Relaxed structures from a DFT study of Zn on Ga's site at the Ga core of the 30° Shockley partial in GaP (F-43m)

They can include metastable forms and reference structures, such as a clean host or a free molecule. Learned potentials proposed many of the starting structures, and made any amorphous part.

The defect in the dipole's cell (Ga287P288Zn, charge -1), relaxed in r2SCAN:
576
Lattice="20.6184 -18.908 0.9328 19.5518 18.908 -0.8187 0 0 15.4207" pbc="T T T"
P 12.017 9.048 -0.348
Ga 27.622 9.826 -0.275
P 16.536 5.894 -0.175
Ga 25.444 6.667 -0.196
P 18.741 9.031 -0.156
P 25.413 9.026 -0.2
Ga 14.264 9.825 -0.221
Ga 20.968 9.813 -0.15
P 14.29 12.183 -0.198
P 21.072 2.739 -0.067
Ga 16.601 3.539 -0.111
Ga 23.291 3.524 -0.092
P 23.225 5.884 -0.145
Ga 18.768 6.673 -0.143
P 20.97 12.173 -0.116
Ga 16.527 12.971 -0.123
Ga 23.189 12.956 -0.143
P 23.213 15.317 -0.071
Ga 21.183 0.38 0.044
P 16.601 15.331 -0.039
Ga 18.834 16.128 -0.013
P 12.473 -0.442 0.141
Ga 14.628 0.397 0.053
Ga 25.828 -2.752 0.226
Ga 12.494 -2.809 0.278
P 30.435 -3.446 0.375
Ga 10.316 -6.061 0.452
Ga 30.417 -5.827 0.469
P 10.347 -3.746 0.457
P 8.07 -6.74 0.571
Ga 5.863 -2.791 0.689
Ga 32.723 -2.715 0.807
P 5.909 -0.413 0.825
Ga 3.759 0.422 0.93
P 39.646 -0.41 1.064
Ga 37.437 0.389 1.115
P 32.88 -0.36 1.227
P 4.06 2.771 1.157
Ga 6.328 3.543 1.219
P 6.386 5.905 1.318
Ga 33.168 3.602 1.445
P 33.2 5.954 1.481
Ga 8.641 6.666 1.498
P 9.216 -0.603 1.617
P 10.987 2.697 1.625
P 30.957 2.881 1.609
Ga 28.761 6.726 1.612
P 28.744 9.074 1.633
Ga 10.899 9.866 1.555
Ga 13.215 3.532 1.732
P 13.163 5.892 1.657
P 26.561 5.897 1.724
Ga 15.404 6.676 1.74
P 15.39 9.034 1.719
Ga 24.302 9.807 1.737
P 17.726 2.744 1.84
P 24.408 2.743 1.84
Ga 19.951 3.527 1.85
Ga 26.62 3.532 1.775
P 19.887 5.885 1.792
Ga 22.111 6.667 1.783
P 22.082 9.026 1.773
Ga 17.624 9.819 1.77
P 17.64 12.179 1.805
P 24.297 12.166 1.766
Ga 19.869 12.966 1.823
P 28.893 -0.395 1.882
Ga 24.54 0.382 1.936
P 19.924 15.328 1.906
Ga 22.147 16.127 1.887
P 15.651 -0.401 2.033
P 22.325 -0.407 1.973
Ga 11.306 0.374 1.995
Ga 17.863 0.389 1.991
P 18.013 -16.146 2.124
Ga 20.232 -15.348 2.091
P 20.233 -3.546 2.107
Ga 15.778 -2.76 2.133
Ga 22.458 -2.764 2.109
P 20.297 -12.986 2.166
Ga 15.864 -12.186 2.224
Ga 22.527 -12.199 2.176
P 15.868 -9.827 2.247
P 22.551 -9.837 2.202
Ga 24.787 -9.053 2.244
Ga 18.088 -9.047 2.204
P 18.067 -6.687 2.188
P 24.78 -6.691 2.218
Ga 20.291 -5.905 2.171
P 13.572 -3.562 2.223
P 26.977 -3.537 2.194
Ga 29.217 -2.716 2.226
Ga 30.953 0.617 2.237
Ga 13.612 -5.923 2.264
Ga 27.02 -5.898 2.284
Ga 9.191 -2.891 2.309
P 29.282 -9.863 2.389
Ga 11.419 -9.077 2.373
P 11.404 -6.726 2.4
P 31.537 -6.665 2.437
Ga 6.958 -5.963 2.512
Ga 33.793 -5.909 2.649
P 6.976 -3.61 2.563
Ga 7.215 0.391 2.632
P 33.842 -3.548 2.74
Ga 36.107 -2.784 2.827
P 2.735 -0.41 2.864
Ga 0.534 0.399 2.92
P 36.342 -0.422 3.031
Ga 34.145 0.353 3.125
P 7.5 2.71 3.135
P 34.25 2.75 3.329
Ga 32.097 6.718 3.428
Ga 9.78 3.447 3.477
Ga 29.891 3.688 3.548
P 9.776 5.836 3.458
P 29.859 6.015 3.54
P 12.017 9.043 3.511
Ga 12.015 6.667 3.56
Ga 14.262 9.828 3.633
Ga 27.633 9.831 3.578
P 14.351 2.741 3.703
P 27.73 2.751 3.697
Ga 16.591 3.526 3.749
P 16.531 5.884 3.682
P 23.231 5.887 3.709
Ga 18.764 6.669 3.713
Ga 25.45 6.676 3.657
P 18.744 9.029 3.699
P 25.418 9.036 3.654
Ga 20.972 9.815 3.705
P 14.281 12.192 3.659
P 20.983 12.177 3.738
Ga 16.523 12.969 3.735
Ga 23.206 12.966 3.711
Ga 27.81 0.365 3.827
P 21.077 2.741 3.786
Ga 23.293 3.526 3.762
P 16.579 15.329 3.826
P 23.262 15.332 3.782
Ga 18.815 16.126 3.845
P 19.004 -0.404 3.91
P 25.609 -0.409 3.903
Ga 14.476 0.391 3.932
Ga 21.213 0.384 3.891
P 21.334 -16.141 4.014
Ga 23.57 -15.342 4.024
Ga 19.114 -2.762 4.025
P 12.232 -0.418 4.04
Ga 16.904 -15.354 4.068
P 16.962 -12.987 4.135
P 23.642 -12.982 4.106
Ga 19.183 -12.199 4.101
P 19.199 -9.835 4.129
Ga 21.427 -9.051 4.126
P 21.411 -6.691 4.108
Ga 16.953 -5.909 4.117
Ga 23.645 -5.91 4.131
P 16.9 -3.55 4.057
P 23.589 -3.552 4.058
Ga 12.44 -2.772 4.138
Ga 25.824 -2.76 4.09
Ga 25.884 -12.199 4.169
P 25.918 -9.833 4.186
Ga 14.758 -9.054 4.186
P 14.738 -6.698 4.176
P 28.175 -6.667 4.239
P 30.444 -3.446 4.235
P 12.546 -9.845 4.27
Ga 28.163 -9.043 4.291
Ga 10.261 -5.903 4.316
Ga 30.421 -5.832 4.33
P 10.222 -3.511 4.328
P 8.062 -6.721 4.427
Ga 5.938 -2.791 4.538
P 6.189 -0.424 4.634
Ga 32.739 -2.739 4.67
Ga 31.014 0.617 4.721
Ga 3.941 0.395 4.753
P 39.581 -0.411 4.935
Ga 37.376 0.391 5.007
P 4.091 2.758 5.002
P 33.065 -0.416 5.079
Ga 6.347 3.532 5.06
P 6.396 5.898 5.162
Ga 33.189 3.601 5.281
P 33.208 5.952 5.336
Ga 8.645 6.665 5.347
P 30.991 2.865 5.427
Ga 10.898 9.866 5.412
P 10.944 2.672 5.505
P 13.152 5.875 5.518
Ga 28.756 6.731 5.491
P 28.742 9.077 5.496
Ga 13.195 3.508 5.598
Ga 26.612 3.536 5.614
P 19.888 5.885 5.647
P 26.557 5.9 5.579
Ga 15.396 6.666 5.593
Ga 22.112 6.665 5.637
P 15.386 9.026 5.569
P 22.08 9.024 5.629
Ga 17.623 9.814 5.623
Ga 24.3 9.803 5.593
P 24.291 12.16 5.628
P 29.068 -0.347 5.73
P 17.731 2.744 5.693
P 24.401 2.742 5.696
Ga 19.955 3.527 5.703
P 17.642 12.174 5.656
Ga 19.871 12.965 5.672
P 19.93 15.327 5.748
Ga 22.153 16.132 5.725
P 15.672 -0.406 5.83
P 22.303 -0.409 5.843
Ga 17.878 0.389 5.812
Ga 24.509 0.382 5.818
P 17.998 -16.145 5.984
Ga 20.222 -15.347 5.95
P 20.292 -12.984 6.022
Ga 22.522 -12.193 6.032
P 18.064 -6.688 6.048
Ga 20.288 -5.907 6.029
P 13.575 -3.568 6.045
P 20.228 -3.548 5.967
P 26.998 -3.52 6.048
Ga 15.78 -2.764 5.973
Ga 22.453 -2.766 5.966
Ga 11.176 0.365 6.045
Ga 15.868 -12.185 6.078
P 15.869 -9.827 6.106
P 22.55 -9.831 6.057
Ga 18.088 -9.047 6.062
Ga 24.789 -9.047 6.102
P 24.786 -6.683 6.073
Ga 13.616 -5.927 6.104
Ga 27.029 -5.886 6.142
Ga 29.246 -2.686 6.094
P 29.283 -9.864 6.243
Ga 11.419 -9.081 6.196
P 11.407 -6.731 6.192
P 31.533 -6.665 6.298
Ga 6.951 -5.974 6.38
Ga 9.158 -2.888 6.378
Ga 33.787 -5.908 6.518
P 6.952 -3.626 6.458
P 33.826 -3.548 6.612
Ga 36.087 -2.774 6.698
P 2.766 -0.404 6.652
Ga 0.558 0.399 6.729
Ga 7.083 0.409 6.686
P 36.268 -0.407 6.93
P 7.462 2.737 7.012
P 9.157 -0.596 7.064
Ga 34.052 0.409 7.065
P 34.236 2.78 7.197
Ga 9.757 3.467 7.347
P 9.767 5.848 7.316
Ga 32.089 6.723 7.281
Ga 29.899 3.584 7.387
P 29.874 5.946 7.386
Ga 12.011 6.67 7.416
P 12.017 9.045 7.366
Ga 27.622 9.826 7.435
P 27.713 2.765 7.543
P 16.535 5.894 7.537
Ga 25.443 6.667 7.515
P 25.412 9.026 7.511
Ga 14.264 9.822 7.484
P 14.29 12.179 7.509
Ga 27.89 0.409 7.629
P 14.374 2.741 7.556
P 21.072 2.738 7.644
Ga 16.6 3.539 7.601
Ga 23.291 3.524 7.619
P 23.225 5.884 7.566
Ga 18.767 6.673 7.568
P 18.741 9.031 7.556
Ga 20.968 9.813 7.561
P 20.97 12.172 7.595
Ga 16.527 12.97 7.584
Ga 23.189 12.956 7.568
P 23.213 15.317 7.641
P 25.669 -0.398 7.73
P 16.598 15.329 7.67
Ga 18.832 16.127 7.693
P 18.966 -0.403 7.773
Ga 14.628 0.397 7.763
Ga 21.183 0.38 7.755
P 21.341 -16.142 7.859
Ga 16.902 -15.352 7.933
Ga 23.578 -15.346 7.867
P 16.884 -3.545 7.914
P 23.592 -3.547 7.908
Ga 19.102 -2.76 7.881
Ga 25.826 -2.753 7.937
P 12.473 -0.442 7.852
P 16.961 -12.986 7.994
P 23.644 -12.985 7.953
Ga 19.182 -12.199 7.96
Ga 25.888 -12.209 8.018
P 19.201 -9.836 7.984
P 25.917 -9.841 8.039
Ga 14.748 -9.052 8.042
Ga 21.428 -9.051 7.983
P 14.723 -6.692 8.034
P 21.414 -6.69 7.962
Ga 16.942 -5.906 7.973
Ga 23.647 -5.907 7.984
Ga 12.494 -2.809 7.989
P 12.526 -9.826 8.124
Ga 28.161 -9.047 8.146
P 28.17 -6.671 8.097
P 30.429 -3.448 8.103
Ga 10.316 -6.061 8.163
Ga 30.415 -5.831 8.193
P 10.347 -3.745 8.168
P 8.07 -6.739 8.282
Ga 5.863 -2.791 8.4
P 5.908 -0.413 8.535
Ga 32.715 -2.722 8.558
Ga 3.758 0.421 8.641
P 39.642 -0.411 8.773
Ga 37.431 0.385 8.841
P 4.059 2.77 8.867
Ga 6.328 3.543 8.93
P 32.879 -0.367 8.957
P 6.385 5.904 9.029
Ga 33.166 3.597 9.158
P 33.199 5.95 9.189
Ga 8.64 6.666 9.209
P 9.216 -0.603 9.328
P 10.987 2.697 9.336
P 30.956 2.874 9.322
Ga 28.761 6.725 9.321
P 28.744 9.073 9.342
Ga 10.896 9.871 9.267
Ga 13.215 3.533 9.443
P 13.163 5.893 9.369
P 26.561 5.897 9.433
Ga 15.403 6.68 9.45
P 15.386 9.039 9.429
Ga 24.302 9.808 9.447
P 24.408 2.742 9.55
Ga 26.62 3.532 9.487
P 19.886 5.885 9.503
Ga 22.111 6.667 9.494
P 22.081 9.026 9.484
Ga 17.621 9.822 9.481
P 17.636 12.182 9.516
P 24.296 12.166 9.477
Ga 19.864 12.967 9.533
P 28.894 -0.408 9.597
Ga 24.541 0.381 9.648
P 17.726 2.744 9.551
Ga 19.951 3.527 9.56
P 19.918 15.328 9.615
Ga 22.142 16.127 9.597
P 15.651 -0.401 9.744
P 22.325 -0.407 9.683
Ga 11.306 0.375 9.705
Ga 17.863 0.39 9.702
P 18.01 -16.149 9.836
Ga 20.23 -15.35 9.802
P 20.232 -3.547 9.816
Ga 15.778 -2.76 9.844
Ga 22.458 -2.765 9.818
P 20.295 -12.988 9.876
Ga 15.862 -12.187 9.935
Ga 22.525 -12.201 9.886
P 22.548 -9.839 9.912
Ga 18.087 -9.047 9.914
P 18.066 -6.688 9.898
P 24.775 -6.695 9.927
Ga 20.29 -5.906 9.881
P 13.573 -3.562 9.933
P 26.962 -3.541 9.898
P 15.867 -9.829 9.957
Ga 24.784 -9.056 9.955
Ga 13.612 -5.923 9.974
Ga 27.013 -5.9 9.998
Ga 9.191 -2.891 10.02
Ga 29.204 -2.736 9.971
Ga 30.949 0.612 9.97
P 29.281 -9.865 10.101
Ga 11.419 -9.078 10.083
P 11.405 -6.726 10.11
P 31.538 -6.664 10.153
Ga 6.957 -5.963 10.223
P 6.976 -3.61 10.274
Ga 7.214 0.391 10.342
Ga 33.795 -5.889 10.352
P 33.828 -3.557 10.456
Ga 36.071 -2.796 10.532
P 2.733 -0.411 10.574
Ga 0.531 0.397 10.632
P 36.331 -0.43 10.745
P 7.5 2.71 10.845
Ga 34.134 0.352 10.879
P 34.252 2.755 11.04
Ga 32.098 6.718 11.137
Ga 9.779 3.448 11.188
P 9.776 5.837 11.169
P 29.859 6.016 11.249
P 12.017 9.047 11.221
Ga 29.89 3.69 11.258
Ga 12.014 6.671 11.271
Ga 14.258 9.841 11.344
Ga 27.634 9.831 11.288
P 14.351 2.742 11.413
P 27.73 2.751 11.407
P 16.53 5.887 11.392
P 23.232 5.887 11.419
Ga 18.763 6.671 11.424
Ga 25.45 6.676 11.367
P 18.742 9.031 11.41
P 25.418 9.036 11.364
Ga 20.97 9.816 11.416
P 14.274 12.201 11.371
P 20.98 12.178 11.448
Ga 16.513 12.977 11.446
Ga 23.204 12.966 11.421
Ga 27.815 0.365 11.538
P 21.077 2.741 11.496
Ga 16.59 3.529 11.459
Ga 23.294 3.526 11.472
P 16.566 15.335 11.535
P 23.258 15.332 11.492
P 19.005 -0.404 11.621
P 25.611 -0.409 11.613
Ga 14.476 0.392 11.642
Ga 21.214 0.383 11.601
Ga 18.801 16.125 11.554
P 21.332 -16.143 11.724
Ga 23.568 -15.344 11.735
Ga 19.115 -2.762 11.736
Ga 16.901 -15.351 11.78
P 16.963 -12.984 11.846
P 23.639 -12.984 11.817
Ga 19.183 -12.198 11.812
P 19.199 -9.834 11.839
Ga 21.426 -9.051 11.837
P 21.41 -6.691 11.818
Ga 16.954 -5.908 11.827
Ga 23.643 -5.911 11.841
P 23.585 -3.552 11.768
P 16.901 -3.55 11.767
Ga 12.44 -2.772 11.848
Ga 25.82 -2.763 11.799
P 12.232 -0.418 11.75
Ga 25.881 -12.202 11.879
P 25.913 -9.838 11.896
Ga 14.759 -9.054 11.896
P 14.738 -6.698 11.886
P 28.167 -6.676 11.948
P 30.436 -3.446 11.924
P 12.546 -9.845 11.979
Ga 28.157 -9.046 12.001
Ga 10.261 -5.904 12.026
Ga 30.402 -5.806 12.031
P 10.223 -3.511 12.038
P 8.062 -6.721 12.137
Ga 5.935 -2.792 12.249
P 6.188 -0.424 12.345
Zn 32.717 -2.739 12.377
Ga 3.939 0.394 12.463
Ga 31.041 0.619 12.453
P 39.579 -0.412 12.646
Ga 37.371 0.384 12.717
P 4.09 2.758 12.712
P 33.063 -0.424 12.81
Ga 6.346 3.532 12.771
P 6.396 5.898 12.872
Ga 33.188 3.605 12.99
P 33.208 5.957 13.046
P 30.988 2.875 13.137
Ga 8.645 6.668 13.057
Ga 10.897 9.88 13.119
P 10.944 2.673 13.215
P 13.151 5.877 13.228
Ga 28.757 6.732 13.201
P 28.742 9.078 13.206
Ga 13.195 3.509 13.308
Ga 26.613 3.536 13.323
P 26.557 5.9 13.289
Ga 15.395 6.671 13.304
Ga 22.113 6.666 13.346
P 15.384 9.032 13.28
P 22.08 9.024 13.339
Ga 17.62 9.818 13.334
Ga 24.3 9.803 13.303
P 24.29 12.16 13.337
P 29.074 -0.346 13.436
P 17.731 2.745 13.403
P 24.402 2.742 13.406
Ga 19.955 3.527 13.413
P 19.888 5.885 13.357
P 17.639 12.178 13.365
Ga 19.867 12.967 13.383
Ga 22.148 16.132 13.435
P 15.672 -0.406 13.54
Ga 17.878 0.389 13.522
Ga 24.51 0.381 13.526
P 19.924 15.329 13.457
P 22.303 -0.409 13.554
P 17.996 -16.148 13.693
Ga 20.218 -15.348 13.66
P 20.291 -12.985 13.733
Ga 22.521 -12.193 13.743
Ga 20.289 -5.906 13.74
P 20.23 -3.548 13.678
Ga 15.78 -2.764 13.683
Ga 22.454 -2.766 13.678
Ga 15.868 -12.182 13.789
P 15.869 -9.824 13.817
P 22.549 -9.832 13.768
Ga 18.089 -9.045 13.772
Ga 24.787 -9.047 13.812
P 18.065 -6.686 13.758
P 24.784 -6.684 13.784
Ga 13.617 -5.927 13.814
Ga 27.026 -5.885 13.846
P 13.576 -3.567 13.755
P 26.99 -3.52 13.76
Ga 29.243 -2.693 13.764
Ga 11.176 0.366 13.755
Ga 11.42 -9.081 13.906
P 11.408 -6.731 13.902
P 29.284 -9.862 13.952
P 31.536 -6.653 13.997
Ga 6.951 -5.974 14.09
Ga 9.158 -2.888 14.088
Ga 33.789 -5.874 14.234
P 6.951 -3.626 14.168
P 33.828 -3.533 14.314
Ga 36.064 -2.78 14.416
P 2.766 -0.404 14.363
Ga 0.558 0.398 14.437
Ga 7.083 0.409 14.396
P 36.264 -0.406 14.643
Ga 34.049 0.433 14.74
P 7.462 2.738 14.722
P 9.157 -0.596 14.774
P 34.241 2.796 14.911
P 9.767 5.849 15.026
Ga 32.09 6.724 14.99
Ga 9.757 3.468 15.057
Ga 29.898 3.59 15.093
P 29.874 5.95 15.098
Ga 12.011 6.673 15.126
Ga 27.89 0.409 15.324
P 14.374 2.741 15.266
P 27.713 2.767 15.253
P 25.669 -0.397 15.441
P 18.967 -0.402 15.484
P 21.341 -16.142 15.569
Ga 16.904 -15.345 15.641
Ga 23.578 -15.345 15.577
P 16.884 -3.545 15.625
P 23.595 -3.545 15.623
Ga 19.102 -2.76 15.592
P 16.964 -12.98 15.703
P 23.645 -12.984 15.663
Ga 19.184 -12.196 15.669
Ga 25.889 -12.208 15.727
P 19.203 -9.833 15.695
P 25.918 -9.84 15.749
Ga 21.43 -9.049 15.693
P 14.723 -6.691 15.745
P 21.416 -6.688 15.673
Ga 16.942 -5.905 15.684
Ga 23.649 -5.905 15.695
P 12.527 -9.825 15.835
Ga 14.748 -9.051 15.752
P 28.172 -6.669 15.804
Ga 28.162 -9.045 15.853
